Simulation summary

We ran r²SCAN+rVV10 on the band of the Si-O stretch of OH bonded to Si (mixed with the motion of the slab's own bonds; the higher in wavenumber of 2 such; 2 modes per cell) at the reacting site after the step O-SiMe3* + SiH2Cl2 → O-SiH2Cl* + SiMe3Cl (earlier: SiMe3(NMe2) binds at O-H and loses NMe2 as HNMe2) on α-cristobalite SiO2(101) slab bearing 4.9 single silanols (≡Si-OH) per square nanometer of surface (1.6 nm² supercell) (remark: such values missed their lab check in r2SCAN+rVV10; the product may have lower forms) and found that its intensity-weighted band center in the harmonic approximation is 958 1/cm and its harmonic wavenumber after deuteration (H → D) is 931 1/cm.